First-principles data

HSE06-D3(BJ) on r2SCAN+rVV10 geometries gives a WSSe/WSSe bilayer in AbA AbA stacking whose lower layer has its S side up and upper layer its S side down, sequence Se-W-S then S-W-Se from the bottom (at -2% biaxial strain, sites lettered from the bottom, anions in capitals) (remark: not checked against measurements; sensitive to the layer spacing, which this method didn't relax) an energy relative to AbA BcB stacking of 127.07 meV per unit cell.
DD-PBE0 on r2SCAN geometries gives an extra Sn atom in amorphous TiO2 (charge +2, Fermi level at mid-gap, mean over cells' lowest sites) (remark: not checked against measurements; a learned potential made the glass) a solution energy relative to a free Sn atom of -4.67 eV.
r2SCAN on HSE06 geometries predicts that a Mo atom occupying a Ga lattice site (MoGa) in gallium nitride (charge +2, spin 1/2, about Cs symmetry, nucleus: Mo with 4 N at 1.90 to 1.93 Å, part of the defect and with the most spin) has a spin density integrated over the atom's Voronoi cell of 0.740 electrons.
r2SCAN+rVV10//rev-vdW-DF2 gives the reaction Sc(acac)3* → Sc(acac)2* + acac* on Al/Sc-terminated Al3Sc(111) precovered with 10.3 Sc per nm² (2.03 nm² cell, acac: acetylacetonate) (remark: the same calculation in rev-vdW-DF2 missed its lab check on clean surfaces' barriers; the saddle has no imaginary mode on a rigid slab) a transition-state energy referenced to the vapour-phase reactant of -11.68 eV.
r2SCAN+rVV10 predicts that Gd-substituted polar orthorhombic HfO2 with Gd on 12.5% of cation sites and 3.12% of the O sites vacant to compensate it ((001) film at +2% biaxial strain, one quasi-random Hf28Gd4O62 cell, uniform polarization reversal with the polar and spacer layers swapping roles) (remark: 4f levels left out) has a volume per cation site at the transition state of 35.02 Å^3 and a calculated E_gap (at the transition state) of 4.40 eV.
DFT (r2SCAN) gives the recoil ejection of AlF from the surface of (110) surface of aluminum, initially bare, with 1.1 fluorine atoms added per square nanometer (kick along the outward normal to the group AlF as a whole, which has 7 Al-Al bonds to the surface and whose Al lies 1.68 Å below the highest atom, 0.90 nm² cell at 0 K) (remark: this method missed its lab check on differences between elements' cohesive energies) an energy cost of removing a neutral AlF group with both fragment and surface held rigid of 2.28 eV.
harmonic transition-state theory on RPBE//rev-vdW-DF2 predicts that the reaction Ta(HN(CH3)2)(N(CH3)2)4(NH)* → Ta(N(CH3)2)4(NH)* + HN(CH3)2* on N-terminated ε-TaN(10-11) has a log10 k_fwd (s⁻¹) at 200 °C of 13.0, a log10 k_fwd (s⁻¹) at 300 °C of 13.1, a log10 k_fwd (s⁻¹) at 400 °C of 13.1 and a log₁₀(k_−1/s⁻¹), reverse step, per site with θ = 1 for each reacting adsorbate, T = 300 °C of -13.9.
CCSD(T)//ωB97X-D3(BJ) gives the gas-phase dissociative ionization e⁻ + Si(NH2)(OMe)3 → Si(NH2)(OMe)2⁺ + OCH3 + 2 e⁻ (remark: not checked against measurements) a thermochemical threshold at 0 K of 11.17 eV.